Computed values

GGA-PBE run on NbCu2 in No. 181 finished: density of states within about 0.2 eV of the Fermi level = 0.677 states/eV per atom